DFT results

interface between Nb$_{3}$Pt and amorphous SiO$_{2}$ by r²SCAN (remark: a learned potential made the glass) => unrelaxed work of separation 1.658 J/m²
interface between Ru$_{3}$Sr and amorphous SiO$_{2}$ by r²SCAN (remark: a learned potential made the glass; the effective work function missed its lab check) => unrelaxed work of separation 1.739 J/m²
interface between Ta and amorphous SiO$_{2}$ by r²SCAN (remark: a learned potential made the glass) => unrelaxed work of separation 2.763 J/m²
interface between Co$_{3}$Ti and amorphous SiO$_{2}$ by r²SCAN (remark: a learned potential made the glass) => unrelaxed work of separation 1.829 J/m²
interface between Nb$_{3}$Sc and amorphous SiO$_{2}$ by r²SCAN (remark: a learned potential made the glass) => unrelaxed work of separation 2.427 J/m²